Ge2Si3C2 [R3m] by PET-OMat-S (machine-learned potential) => c44 58.11 GPa, Voigt-Reuss-Hill Poisson ratio ν_VRH 0.275, empirically predicted hardness H_V 8.585 GPa, speed of sound (longitudinal, polycrystalline) 6.808 km/s, transverse acoustic velocity v_T in polycrystalline form 3.793 km/s, Θ_D (elastic) 507.4 K
Cd5ZnSe4Te2 [P3m1] by DFT (PBEsol) => c44 12.49 GPa, Voigt-Reuss-Hill Poisson ratio ν_VRH 0.364, speed of sound (longitudinal, polycrystalline) 3.449 km/s, transverse acoustic velocity v_T in polycrystalline form 1.595 km/s, Θ_D (elastic) 173.7 K
NaCdF3 [R3c] by PET-MAD-S 1.6 (machine-learned potential) => c44 25.50 GPa, Voigt-Reuss-Hill Poisson ratio ν_VRH 0.335, speed of sound (longitudinal, polycrystalline) 4.313 km/s, transverse acoustic velocity v_T in polycrystalline form 2.147 km/s, Θ_D (elastic) 296.4 K
Ba3Tb2O5Cl2 [I4/mmm] by DFT (PBEsol) => c44 22.39 GPa, highest spin moment of any atom 5.760 μB, Voigt-Reuss-Hill Poisson ratio ν_VRH 0.311, speed of sound (longitudinal, polycrystalline) 4.316 km/s, transverse acoustic velocity v_T in polycrystalline form 2.259 km/s, Θ_D (elastic) 277.4 K
CsPdBr3 [P63/mmc] by MACE-MPA-0 (machine-learned potential) => c44 1.51 GPa, Voigt-Reuss-Hill Poisson ratio ν_VRH 0.353, speed of sound (longitudinal, polycrystalline) 1.952 km/s, transverse acoustic velocity v_T in polycrystalline form 0.929 km/s, Θ_D (elastic) 96.65 K
Sc3Ti5P8 [R-3m] by PET-OMat-S (machine-learned potential) => c44 90.71 GPa, Voigt-Reuss-Hill Poisson ratio ν_VRH 0.266, speed of sound (longitudinal, polycrystalline) 7.234 km/s, transverse acoustic velocity v_T in polycrystalline form 4.088 km/s, Θ_D (elastic) 530.6 K
SrZnGe2O6 [R-3] by rigid-ion Morse (force field) => c44 18.38 GPa, Voigt-Reuss-Hill Poisson ratio ν_VRH 0.288, speed of sound (longitudinal, polycrystalline) 5.751 km/s, transverse acoustic velocity v_T in polycrystalline form 3.138 km/s, Θ_D (elastic) 437.7 K
TaRuFeIn [F-43m] by DFT (PBEsol) => c44 116.9 GPa, Voigt-Reuss-Hill Poisson ratio ν_VRH 0.297, speed of sound (longitudinal, polycrystalline) 5.452 km/s, transverse acoustic velocity v_T in polycrystalline form 2.932 km/s, Θ_D (elastic) 396.8 K
GeBiSe3 [R-3] by PET-OMAD-S+D3(BJ) (machine-learned potential) => c44 22.19 GPa, Voigt-Reuss-Hill Poisson ratio ν_VRH 0.286
Co4Pd [I4/mmm] by PET-OMat-S (machine-learned potential) => c44 124.7 GPa, Voigt-Reuss-Hill Poisson ratio ν_VRH 0.268, speed of sound (longitudinal, polycrystalline) 5.384 km/s, transverse acoustic velocity v_T in polycrystalline form 3.030 km/s, Θ_D (elastic) 440.4 K
CoRh4Ni2Cu [P4mm] by PET-OMat-S (machine-learned potential) => c44 127.5 GPa, Voigt-Reuss-Hill Poisson ratio ν_VRH 0.290, speed of sound (longitudinal, polycrystalline) 5.311 km/s, transverse acoustic velocity v_T in polycrystalline form 2.888 km/s, Θ_D (elastic) 411.4 K
Mo2CrMn [Fm-3m] by DFT (PBEsol) => c44 95.64 GPa, Voigt-Reuss-Hill Poisson ratio ν_VRH 0.333, speed of sound (longitudinal, polycrystalline) 6.694 km/s, transverse acoustic velocity v_T in polycrystalline form 3.351 km/s, Θ_D (elastic) 475.0 K